DFT results

sp²-hybridized amorphous BN, one N2 molecule, in the ring of 9 B and 9 N atoms forming one cell's bottleneck, centred 2.13 Å from the nearest atom of the undisturbed network, closest approach 2.48 Å (N to N) by r2SCAN+rVV10 (remark: the glass is a bond-switching model; for the intact gas, which may also react with the glass) → hop length d over the migration barrier 6.0 Å, maximum displacement of any glass atom between the initial and final states of the hop 0.3 Å, diffusion barrier of that individual hop from its less stable site, with coarser settings 0.82 eV, energy barrier for that single jump from its lower-energy side at coarser settings 1.18 eV
borophosphosilicate glass with a 3:2:14 molar ratio of boron to phosphorus to silicon (model composition Si28B6P4O75), one Ne atom, migration bottleneck in a single cell, within a ring of 7 Si, 1 B, 3 P and 11 O, nearest atom of the unperturbed glass 2.42 Å from the center, Ne–O the shortest contact at 2.53 Å by r2SCAN+rVV10 (remark: the glass is a bond-switching model) → hop length d over the migration barrier 4.1 Å, maximum displacement of any glass atom between the initial and final states of the hop 0.3 Å, diffusion barrier of that individual hop from its less stable site, with coarser settings 0.18 eV, energy barrier for that single jump from its lower-energy side at coarser settings 0.29 eV
densified amorphous SiO2, one H2O molecule, at one cell's bottleneck, in a ring of 10 Si and 10 O atoms, centred 2.01 Å from the nearest atom of the undisturbed glass, closest contact H to O 1.87 Å by r2SCAN+rVV10 (remark: the glass is a bond-switching model; a lower path may be missing) → hop length d over the migration barrier 2.0 Å, maximum displacement of any glass atom between the initial and final states of the hop 0.5 Å, diffusion barrier of that individual hop from its less stable site, with coarser settings 0.16 eV, energy barrier for that single jump from its lower-energy side at coarser settings 0.22 eV
amorphous silicon oxycarbide with 9% C and no H (modelled as Si42C10O64), one Kr atom, at one cell's bottleneck, in a ring of 6 Si, 1 C and 5 O atoms, centred 1.8 Å from the nearest atom of the undisturbed glass, closest contact Kr to O 2.51 Å by r2SCAN+rVV10 (remark: the glass is a bond-switching model) → hop length d over the migration barrier 8.2 Å, maximum displacement of any glass atom between the initial and final states of the hop 0.1 Å, diffusion barrier of that individual hop from its less stable site, with coarser settings 4.37 eV, energy barrier for that single jump from its lower-energy side at coarser settings 4.38 eV
Al2O3 (amorphous), one Ne atom, in a ring of 5 Al and 5 O atoms at the bottleneck of a single cell, with a closest contact of 2.01 Å (Ne–Al), centered 1.82 Å from the nearest atom in the unperturbed amorphous structure by r2SCAN+rVV10 (remark: a learned potential made the glass) → hop length d over the migration barrier 3.7 Å, maximum displacement of any glass atom between the initial and final states of the hop 0.5 Å, diffusion barrier of that individual hop from its less stable site, with coarser settings 0.69 eV, energy barrier for that single jump from its lower-energy side at coarser settings 2.51 eV
amorphous SiOCN (hydrogen content 11 at.%, cell composition Si40O40N18C10H14), one Xe atom, at the diffusion bottleneck of one supercell, ring containing 8 Si, 1 C, 2 N and 5 O, centred 2.14 Å from the nearest atom of the undistorted network, closest approach Xe···H 2.49 Å by r2SCAN+rVV10 (remark: the glass is a bond-switching model) → hop length d over the migration barrier 5.1 Å, maximum displacement of any glass atom between the initial and final states of the hop 0.2 Å, diffusion barrier of that individual hop from its less stable site, with coarser settings 1.43 eV, energy barrier for that single jump from its lower-energy side at coarser settings 1.54 eV
hydrogenated amorphous silicon carbonitride (SiCN:H) with 21% H (modelled as Si46N32C26H28), one triplet O2 molecule, at one cell's bottleneck, in a ring of 9 Si, 4 C and 5 N atoms, centred 1.37 Å from the nearest atom of the undisturbed glass, closest contact O to H 1.74 Å by r2SCAN+rVV10 (remark: the glass is a bond-switching model; the search can miss sites where the gas takes an electron or reacts; for the intact gas, which may also react with the glass; another electronic state may be lower) → hop length d over the migration barrier 5.9 Å, maximum displacement of any glass atom between the initial and final states of the hop 0.3 Å, diffusion barrier of that individual hop from its less stable site, with coarser settings 1.32 eV, energy barrier for that single jump from its lower-energy side at coarser settings 1.89 eV
amorphous SiCN:H with a hydrogen content of 39 at.% (simulation cell Si36N22C28H54), one He atom, closest guest–host pair He···H at 2.17 Å, in one cell's bottleneck centred 1.88 Å from the nearest atom of the glass without the guest by r2SCAN+rVV10 (remark: the glass is a bond-switching model) → hop length d over the migration barrier 5.2 Å, maximum displacement of any glass atom between the initial and final states of the hop 0.3 Å, diffusion barrier of that individual hop from its less stable site, with coarser settings 0.09 eV, energy barrier for that single jump from its lower-energy side at coarser settings 0.12 eV